| Formula | System | Theory | Remark | Number of electrons donated to the metal gate by the defect, Bader partitioning | net atomic charge of F from Bader analysis [e] | Nearest-neighbor distance of the F atom, to Hf [Å] |
|---|---|---|---|---|---|---|
| F on O's site in a stack of monoclinic HfO2(010) between TiN(001) electrodes with 3.7 more O per nm² | 7.4 Å from the electrode's outer plane at interface 1, in the monoclinic HfO2, at a site bonded to 3 Hf, 9.4×10¹³ per cm² | DFT (r2SCAN) | one site in one model | 0.59 | -0.81 | 2.140 |